{"compound": "Hg3Te2Cl2", "space_group": "I213", "method": "r2SCAN+rVV10", "band-gap shift per unit pressure [meV/GPa]": -118, "calculated dE_g/d ln V [eV]": 2.93, "calculated hydrostatic deformation potential of the lowest direct gap (dE/d ln V) [eV]": 2.39, "modulus of hydrostatic compression [GPa]": 24.9}
{"compound": "Fr2MoF5", "space_group": "P4/mmm", "method": "r2SCAN+U", "net magnetic moment μ [μB per atom]": 0.00}
{"compound": "ZnFeI4", "space_group": "I-4", "method": "r2SCAN+U+rVV10", "calculated band gap Eg [eV]": 2.47}
{"compound": "orthorhombic sodium palladium phosphide NaPd₄P₂", "space_group": "Cmmm, orthorhombic", "method": "r²SCAN", "shortest P–P bond length [Å]": 2.23, "closest Pd–P contact distance [Å]": 2.33, "closest Na–Pd contact distance [Å]": 3.01}
{"compound": "triclinic MnAu₂(CN)₈·8H₂O", "space_group": "P1̄, triclinic", "method": "r2SCAN+rVV10", "second-order elastic constant C11 [GPa]": 19.4, "second-order elastic constant C12 [GPa]": 11.6, "second-order elastic constant C13 [GPa]": 15.5, "second-order elastic constant C22 [GPa]": 23.4, "second-order elastic constant C23 [GPa]": 16.6, "second-order elastic constant C33 [GPa]": 66.9}
{"compound": "trigonal copper cobalt chromium fluoride CuCoCrF₆", "space_group": "P3̄1c, trigonal", "method": "r2SCAN+U", "DOS effective mass md* of the conduction band [m_e]": 11, "electron effective density of states (Nc) at 300 K [cm⁻³]": 8.6e+20, "energy separation to the next conduction band of the same spin [eV]": 0.00, "separation between Ec↑ and Ec↓ [eV]": 0.18, "valence-band hole effective mass [m_e]": 13, "effective hole mass for density of states calculations [m_e]": 18}
{"compound": "cubic Ti-Co-Rh compound TiCo₄Rh", "space_group": "F4̄3m, cubic", "method": "r²SCAN", "Js [T]": 1.09, "degree of spin polarisation at the Fermi energy [%]": -37}
{"compound": "orthorhombic holmium ruthenium boride HoRuB₂", "space_group": "Pnma, orthorhombic", "method": "r²SCAN", "reflectance at 450 nm [%]": 42, "reflectance at 550 nm [%]": 52, "reflectance at 633 nm [%]": 51, "reflectance at 650 nm [%]": 51}